Calculated properties

At the rev-vdW-DF2//r²SCAN+rVV10 level, the reaction C6H5S* + H2O → PhSH + OH* at a full inhibitor layer of benzenethiol (bound by PhSH + NH2* → C6H5S* + NH3; 3.4 per nm²) on a-Si3N4 with an areal density of 4.3 per nm² for NH2 and 4.3 per nm² for NH (slab cell with a surface area of 1.16 nm²) (remark: r2SCAN+rVV10 missed its lab check on layers' densities and losses; its edge-sharing tetrahedra may be unusually reactive; one patch of a glass that a learned potential made; the slab has a lower form) shows an activation barrier relative to the adsorbed state of 1.12 eV, a TS energy relative to separated reactants of 0.83 eV, a final-state energy with products adsorbed, relative to reactants at infinite separation of -0.66 eV, an overall energy change of reaction from isolated reactants to isolated products of -0.08 eV and a gaseous product desorption energy of 0.58 eV. At the RPBE//r²SCAN+rVV10 level, the reaction In (adatom) + Si (top layer) → In (top layer) + Si (adatom) (an adatom's exchange into the top layer) on biaxially strained (−1.5%) clean Si(001)-(2×1) (lateral cell area of 2.29 nm²) (remark: not checked against measurements) shows an activation energy of 1.69 eV and a reverse reaction barrier of 0.64 eV. At the RPBE//r²SCAN+rVV10 level, the reaction C5H9O2* → C4H9* + CO2 at a full inhibitor layer of pivalic acid (bound by tBuCOOH → C5H9O2* + ½ H2; 3.8 per nm²) on clean (0001) surface of ruthenium (slab cell with a surface area of 1.57 nm²) (remark: r2SCAN+rVV10 missed its lab check on layers' densities and losses; a higher saddle may lie on the way; other bonds change too) shows an activation barrier of 2.12 eV. According to HSE06-D3(BJ)//r²SCAN+rVV10, the reaction O-H* + EtI → O-C2H5* + HI (EtI = iodoethane) on a-Al2O3 with a surface OH coverage of 7.2 per nm² (slab cell with a surface area of 1.11 nm²) (remark: r2SCAN+rVV10 missed its lab check on barriers; one patch of a glass that a learned potential made; other bonds change too; the slab has a lower form) has an activation barrier relative to the adsorbed state of 0.92 eV, a TS energy relative to separated reactants of 0.15 eV and a max ΔE‡ from a minimum on the path of 1.13 eV. At the RPBE//r²SCAN+rVV10 level, the reaction O-H* + Mo(cht)(CO)3 → O-Mo(CO)3(cht·H)* (Mo(cht)(CO)3 = tricarbonyl(cycloheptatriene)molybdenum) on TiN(111) capped by 1 ML O in the next-layer N positions, with one in three O bearing H (slab cell with a surface area of 0.93 nm²) (remark: r2SCAN+rVV10 missed its lab check on barriers; a higher saddle may lie on the way; a lower path may exist; crowded by its periodic images) shows an activation barrier relative to the adsorbed state of 1.84 eV and a TS energy relative to separated reactants of 2.06 eV. At the r²SCAN+rVV10 level, the reaction Mg(C5H5)2(g) + H* → MgC5H5* + C5H6(g) (exchange with a surface group; the molecule's C atom bonds to the surface group's H atom, and the rest of the molecule stays on the surface) at a surface N adatom on H-covered 2×2 Al0.25Ga0.75N(0001) with adsorbed N adatoms (lateral cell area of 1.04 nm²) (remark: not checked against measurements; a higher saddle may lie on the way; one random arrangement of the alloy; the saddle covers only a later part of the step) shows an activation energy from the start of the reaction path of 1.36 eV, a transition state energy with respect to the isolated reactants of 0.52 eV, a reverse barrier height with respect to the products in their adsorbed state of 0.52 eV and an E_a,overall incl. desorption (largest energy increase from any state to a later one) of 1.54 eV. At the HSE06-D3(BJ)//r²SCAN+rVV10 level, the reaction O-H* + RuO4 → O-RuO3(OH)* on amorphous TiO2 with 4.1 OH per nm² (1.46 nm² cell) (remark: r2SCAN+rVV10 missed its lab check on barriers; one patch of a glass that a learned potential made) shows an activation barrier relative to the adsorbed state of 1.50 eV and a TS energy relative to separated reactants of 0.90 eV. At the HSE06-D3(BJ)//r²SCAN+rVV10 level, the reaction SiH3* + H* → SiH2* + H2(g) (elimination from an adsorbed fragment; the group's H leaves with the other site's H) at two neighbouring atoms of a step's edge (Si-SiH3 and Si-H) on otherwise H-covered Si(001)-(2×1) with SB steps (nonrebonded) (lateral cell area of 4.73 nm²) (remark: not checked against measurements) shows an activation energy of 2.67 eV. According to optB88-vdW//r²SCAN+rVV10, the reaction Ru(PhEt)(Et-chd) → Ru(PhEt)* + Et-chd* (Ru(PhEt)(Et-chd) = (1-ethyl-1,4-cyclohexadiene)(ethylbenzene)ruthenium) on clean (110) surface of tungsten (slab cell with a surface area of 1.13 nm²) (remark: r2SCAN+rVV10 missed its lab check on barriers; crowded by its periodic images; from a constrained structure, not a true saddle; the adsorbed molecule has a nearly broken bond) has an activation barrier relative to the adsorbed state of 0.56 eV. According to HSE06-D3(BJ)//r²SCAN+rVV10 with a CCSD(T) cluster correction, the reaction GeCl2(g) + Cl* → GeCl3* (insertion in a surface bond) at a surface Ge atom next to Si on Cl-covered Si(001)-2×1 (2.36 nm² cell) (remark: not checked against measurements) has an activation energy E_a measured from the adsorbed state of 0.82 eV, an E_TS relative to the separated reactants of 0.43 eV, a reverse barrier height of 1.19 eV and an overall kinetic barrier (largest E_later − E_earlier over all pairs of states) of 0.82 eV. At the RPBE//r²SCAN+rVV10 level, the reaction aniline → C6H6N* + H* (by C-H scission) on H-covered Co(0001) (1 ML, fcc sites) (slab cell with a surface area of 0.84 nm²) (remark: r2SCAN+rVV10 missed its lab check on barriers) shows an activation barrier relative to the adsorbed state of 2.63 eV and a TS energy relative to separated reactants of 3.01 eV. At the rev-vdW-DF2//r²SCAN+rVV10 level, the reaction [C4H10O3P]H* + Hf(OtBu)4 → [C4H10O3P]Hf(OtBu)3* + tBuOH (Hf(OtBu)4 = tetrakis(tert-butoxo)hafnium) at a full inhibitor layer of butylphosphonic acid (bound by BuPO3H2 + OH* → PC4H10O3* + H2O; 3.3 per nm²) on amorphous HfO2 with 6.7 OH per nm² (1.19 nm² cell) (remark: not checked against measurements; crowded by its periodic images; one patch of a glass that a learned potential made) shows an activation barrier relative to the adsorbed state of 1.54 eV.